First-principles data

tetragonal AlIn [P4/mmm] by DFT (LDA) (remark: doubtful: the cell and its end members may not have kept one structure) => mixing energy relative to In and Al in the I4/mmm structure 167.6 meV atom⁻¹